Computed values

t-phase HfO2 (space group P42/nmc) with 12.5 cation% In and 12.5 cation% Ta, no applied stress, one SQS realization with cell contents Hf24In4Ta4O64
functional: r2SCAN
remark: the same calculation in r2SCAN+rVV10 missed its lab check; the tetragonal cell is distorted, and is tetragonal only on average
average clamped static dielectric constant: 57.3
smallest principal component of the clamped static dielectric tensor: 17.5
intermediate principal component of the static permittivity tensor (clamped): 46.1
largest principal static relative permittivity ε^S: 108.3